Crystal & Theory & Remark & Result \\
\hline
rock-salt NaI(100) on orthorhombic GeAsSe(001) & r2SCAN+rVV10 with HSE06 band edges & - & valence offset (film less substrate) -0.0377 eV; conduction offset (film less substrate) 2.15 eV \\
NiAl(110)/single-layer PtSe$_2$ & r2SCAN+rVV10 & - & unrelaxed work of separation 1.07 J/m²; spacing 2.33 Å; work function of the contact 4.90 eV; change of vacuum level on adding the sheet 0.0134 eV \\
bcc Na(110)/monoclinic HfO$_2$(111) junction & r2SCAN+rVV10 & this method failed a lab check: work of separation & work of separation 0.632 J/m² \\
InGaAs (68.75% In)/In$_{0.6875}$Al$_{0.3125}$As$_{0.875}$Sb$_{0.125}$ heterojunction on In$_{0.75}$Al$_{0.25}$As(001) & HSE06+SOC & - & electron barrier from the first layer into the second 0.348 eV; hole barrier from the first layer into the second 0.000939 eV; calculated first layer's gap 0.405 eV; calculated second layer's gap 0.754 eV \\